First-principles data

PET-OMat-S (machine-learned potential) predicts that Cd2STe (P3m1) (at 1.5 GPa) has a volume of 30.0 Å³ per atom. DFT-PBE gives Pb₄SSe₃ (Pmmm) a volume of 29.9 Å³ per atom. DFT-PBEsol gives Sn2HfTiO6 (Amm2) a volume of 13.3 Å³ per atom. DFT (LDA) gives InYSc₂O₆ (R3) (+1.5% biaxial strain in the (0001) plane) a volume of 12.2 Å³ per atom.